Calculated properties

| crystal | space group | system | method | remark | result |
|---|---|---|---|---|---|
| clean InN(11-20) surface | - | reaction GeH4(g) → GeH3* + H* (dissociative adsorption; GeH3 goes to the N atom and H to the In atom) at two bonded surface atoms (bare In and bare N), lateral cell area of 1.40 nm² | r²SCAN+rVV10 | - | net Bader charge of the reacting N atom at the saddle point -1.50 e; net Bader charge of the reacting In atom at the saddle point 1.47 e; net Bader charge of the reacting Ge atom at the saddle point 1.53 e; net Bader charge of the reacting H atom at the saddle point -0.42 e |
| 4H-SiC | P63mc | Mg on Si's site next to Mg on Si's site, 4H polytype, charge 0, spin 2, on the hexagonal site of Si and the quasi-cubic site of Si, about C1 symmetry, nucleus: C with 3 Si at 1.84 to 1.86 Å and 1 Mg at 2.15 Å, 3.47 Å from the atom with the most spin, mean of 3 alike | DD-PBE0 on HSE06 geometries | a state with opposed spins is lower; the ground state is unsure | isotropic ¹³C hyperfine coupling constant 8.66 MHz; ¹³C anisotropic hyperfine parameter b (A∥ = a + 2b) 10.9 MHz; atomic spin population (Voronoi partitioning) 0.460 electrons |
| SiH3 adsorbed on Ru(0001) precovered with 1.3 hfac per nm² | - | 1.59 nm² cell, hfac: hexafluoroacetylacetonate | rev-vdW-DF2 | - | net QTAIM charge on the adsorbate 0.27 e; adsorption-induced work function change -0.11 eV; highest unscaled harmonic adsorbate frequency ω_max 2143 cm⁻¹ |
| reaction Rh(acac)(cod)* → Rh(acac)* + cod* on Rh(211) precovered with 11.2 B per nm² | - | 1.78 nm² cell, acac: acetylacetonate, cod: 1,5-cyclooctadiene | harmonic transition-state theory on rev-vdW-DF2 | this method missed its lab check on clean surfaces' barriers; the surface itself rearranges; the barrier may be far too high, as the path may not begin at the reactant's lowest pose; DFT didn't follow the whole path; may be too fast, as any rise to the separated fragments isn't counted | log10 of the forward rate constant in s⁻¹ at 200 °C 6.6; log10 of the forward rate constant in s⁻¹ at 300 °C 7.8; log10 of the forward rate constant in s⁻¹ at 400 °C 8.6 |
| third transition state in the aqueous cleavage of the Hf-O bond of HfF3-OSi(OH)3 (a cluster model of a silicate of Hf) by F⁻ | - | 3 further explicit waters, etchant at 1 mol/L, a path on which the metal first binds the new group; at this point: Hf-O breaks | B3LYP-D4/C-PCM | - | Hf–O(leaving group) distance 2.838 Å; imaginary-mode frequency νi (magnitude) 105 cm⁻¹ |
| ZnTe (F-43m) at a substitutional Br doping level of 5.6×10²⁰ cm⁻³ (Te-site dopant fraction x = 3.12%) | - | neutral dopants in a periodic supercell, lattice constants fixed at the undoped r2SCAN+rVV10 values, without SOC | TASK on r²SCAN geometries | the same calculation in HSE06 missed its lab check; the sampled k-points may miss some valleys | optical effective mass of electrons m*_opt 0.277 m_0; bare plasma energy 1.66 eV |
| N2H4* → 2 NH2* reaction on the (111) facet of Ir carrying 1.2 EtCp ligands per nm² | - | lateral cell area: 1.61 nm² | RPBE//rev-vdW-DF2 | not checked against measurements | ΔE of reaction with adsorbates at infinite separation -0.85 eV |
| a regular In atom (as a self-trapping site) near the interface of amorphous HfO2 on amorphous In3GaZn2O8 | - | 3.1 Å into the amorphous In3GaZn2O8 from interface 1, at a site bonded to 5 O | r²SCAN | one site in one model; shallow levels aren't counted | stable charge state q for any EF in the a-In3GaZn2O8 gap 0.00 e |
| stibnite Sb2S3 | Pnma | P on S's site, on the 4c site with 3 Sb neighbours at a mean 2.72 Å, with the pure elements as reservoirs | HSE06 | an unsure finite-size correction; not checked against measurements | ΔEf(q = +5) with the Fermi energy at the VBM -2.15 eV |
| molecule of N2 occupying an interstice of the amorphous In2O3 network | - | mean over sites beside voids | r²SCAN | a learned potential made the glass; not checked against measurements; a lower hop is often missed; one hop doesn't show how mobile it is; the sites that gave a value needn't be typical | minimum Ea for one intersite jump of N2 (q = 0) 1.48 eV |
| amorphous HfSiO4 | - | reaction Si-O + HBr → Si-Br + H-O of one molecule with one Si-O bond, at one 1.62 Å bond picked as typical, with the attacked Si bonded to 4 O, and the leaving O to 2 Si at an angle of 138° to the bond, in the product | r²SCAN+rVV10 | a learned potential made the glass; other bonds change too | Si(attacked)–O(leaving) distance 3.48 Å; separation between the Si under attack and the incoming molecule's Br 2.20 Å; distance d(Br–H) between the molecule's Br and the H being transferred 2.53 Å; d(O_leaving–H_transferred) 0.97 Å |
| Mn impurity at the Ru(0001)/Ti(0001) CSL interface | - | solute on the most open Ru site, 1.01 nm² per solute atom, 16:13 surface-cell match, 13.9° rotation, Ti strain 2.2% and 2.2% | r²SCAN | not checked against measurements; an idealized interface, with no sites tried inside the Ti | energy change on moving the solute from a substitutional site in bulk Ru to the segregation site -0.04 eV |
| hydroxylated monoclinic HfO2(-111), with 2.3 terminal OH, 2.3 bridging OH and 2.3 H2O per nm² | - | N atom (bonded to 2 H and C, and to Hf of the surface; donating an H bond to O) of intact adsorbed aniline, coverage 0.76 per nm² | PBEsol ΔSCF on r²SCAN+rVV10 geometries | its lab check passed, but had no case like this | N 1s binding energy (referenced to the vacuum level of the adsorbate-free surface, calibrated to one measured line) 404.97 eV |
| OsSi | No. 221 | unsupported (100) film with a thickness of 0.73 nm, made, 5 atomic planes, top and bottom surfaces terminated by silicon | r²SCAN | magnetic here, unlike the bulk, perhaps spuriously | relaxed interlayer spacing d_1,2 (layers numbered from the top) 1.440 Å; relaxed interlayer spacing d_2,3 (layers numbered from the top) 1.486 Å; relaxed interlayer spacing d_3,4 (layers numbered from the top) 1.486 Å |
| alpha-Al2O3 | R-3c | Cl on O's site next to Cl on O's site, in its lowest form at each charge | r²SCAN | not checked against measurements | P_min (q = 0), lowest principal value of the elastic dipole tensor Pij (P > 0 for expansion) 39.0 eV; middle principal value of the elastic dipole tensor Pij at q = 0 (positive = expands the crystal) 56.6 eV; largest eigenvalue of the defect force-dipole tensor at charge 0 (positive when the defect expands the lattice) 58.9 eV |
| wurtzite AlN | No. 186 | boron–zirconium defect pair (B_Al–Zr_Al), charge -1, spin 1, about Cs symmetry, nucleus: Al with 4 N at 1.83 to 1.92 Å, 3.45 Å from the atom with the most spin, mean of 2 alike | HSE06 | sensitive to the k-mesh; the isotropic part lacks core polarization | ²⁷Al isotropic hyperfine coupling constant 10.7 MHz; axial part b of the aluminum-27 hyperfine interaction (A∥ = A_iso + 2b) 0.62 MHz |
| amorphous gallium zinc oxide with an atomic Ga:Zn ratio of 1:1 | - | O atom (bonded to 3 Ga; 2.68 Å from the defect) at interstitial H (charge +1; as a hydroxyl; nearest metals Ga at 2.4 Å, Zn at 2.4 Å, Ga at 2.7 Å, Ga at 2.7 Å and Zn at 2.9 Å) | r²SCAN | not checked against measurements; a learned potential made the glass; includes a lasting rearrangement of the glass; without the cell's charged background, about 0.2 eV higher per unit of positive charge; with the core hole its sign may differ | O 1s binding energy shift without final-state effects, relative to the O average in the defect-free film 0.08 eV; initial-state oxygen 1s core-electron binding energy minus that of the same atom without the defect 0.03 eV |
| O monovacancy near the interface of SnO(001) capped with amorphous Al2O3 | - | 2.7 Å into the amorphous Al2O3 from interface 1, total charge 0, reaction: the O vacancy + H2 → 2 H on its cations | r²SCAN+rVV10 | one path at one site in one model; the products have a lower arrangement; not checked against measurements | energy of the final state with respect to the neutral site plus free H2 -1.11 eV |
| the gas-phase protolysis Cu(dmap)2 + (CH3)2NNH2 → Cu(CH3N(CH3)NH)(dmap) + Hdmap | - | Hdmap: 1-dimethylamino-2-propanol, dmap: 1-dimethylamino-2-propoxide | PW6B95-D3(BJ)//ωB97X-D3(BJ) | the same calculation in ωB97M-V missed its lab check on activation energies; the saddle lies below the separated products | H(TS) − H(separated reactants) at 298 K on the doublet (S = 1/2) surface 20.3 kJ mol⁻¹ |
| polar o-phase (Pca21) Hf0.5Zr0.5O2 (001) film with 6 layers of metal ions and vacuum on both sides | - | c-axis polar, Hf and Zr planes alternating, (1×2) cell, 2 OH⁻ adsorbed at the positive polar face and 2 H⁺ at the negative polar face, 1 Ba substituted for Hf and 1 O vacancy in each 53 Å² cell, dopants in the first cation layer of the negative polar face | r²SCAN on r²SCAN+rVV10 geometries | the same calculation in r2SCAN+rVV10 missed its lab check; includes a rearrangement of a face with the dopants in the middle | E_seg for Ba from the film centre, negative if favourable -2.517 eV per Ba |
| OH⁻-induced splitting of Ge(SiH3)(OH)2-SiH3 (SiGe model cluster) at its Ge–Si bond under aqueous conditions | - | no additional explicit waters, 1 M etchant, associative pathway | PBE0-D3(BJ)/SMD//B3LYP-D4 | this method missed its lab check; with so few waters the separated reactants lie too high, so the etchant seems too reactive | Gibbs free energy of association of the separated reactants into the reactant complex at 25 °C -32.3 kJ mol⁻¹; G(TS1) − G(separated reactants) for Ge–O bond formation with H transfer at 25 °C 3.3 kJ mol⁻¹; Gibbs free energy of the first intermediate (adduct) relative to the separated reactants at 25 °C -17.3 kJ mol⁻¹; Gibbs free energy of TS2 (Ge–Si bond cleavage) relative to the separated reactants at 25 °C 13.2 kJ mol⁻¹; second-intermediate free energy referenced to the free reactants (bond broken, entering group bonded to the centre, 25 °C) 9.9 kJ mol⁻¹; ΔG(TS3, H transfer) vs. separated reactants at 25 °C 21.2 kJ mol⁻¹ |
| an O vacancy with added S near the interface of HfO2/SiO2 on Si(001) | - | 0.1 Å into the amorphous SiO2 from interface 1, the upper (001) face of Si against SiO2 | HSE06 | one site in one model | net spin magnetic moment in charge state 0 0.00 Bohr magnetons; nearest-neighbor distance of the S atom, to Si, charge state 0 2.104 Å; IAO partial charge on S (charge state 0) -0.37 e |
| two paired substitutional Mg on Zn sites at the 180° domain boundary on the (21-30) plane in wurtzite ZnO | - | IDB*, kink density 1 per 2.5 cells, wall displacement via kink migration, defect charge state q = 0, located at (0.333, 0.667, 0) and (-0.667, -0.333, 0) in the non-polar reference (parent) cell, wall coverage one per 89 Å² | PBEsol on r²SCAN+rVV10 geometries | not checked against measurements | defect binding energy at the domain wall, where positive values favor binding 0.027 eV; unsigned energy difference of the defect between the two domains 0.001 eV |
| SiMe3Cl adsorbed on bare Si(111), with adatoms and rest atoms (2×2) | - | adsorbed without dissociation, 0.65/nm² | ωB97M-V//r²SCAN+rVV10 | the same calculation in r2SCAN+rVV10 missed its lab check; at best metastable, as a reacted form is lower in r2SCAN+rVV10 | adsorption energy E_ads (negative = exothermic) -0.59 eV |